Simulation summary

[PBEsol on HSE06 geometries] wurtzite GaN (space group P63mc), In on Ga's site next to a vacancy of N, charge +2, spin 1/2, about Cs symmetry, nucleus: Ga with 4 N at 1.92 to 1.95 Å, 3.22 Å from the atom with the most spin (remark: rough, as it's sensitive to the k-mesh; the isotropic part lacks core polarization): isotropic hyperfine parameter a(⁶⁹Ga) = 22.2 MHz, Ga-69 dipolar hyperfine constant A_dip (A∥ = A_iso + 2A_dip) = 1.10 MHz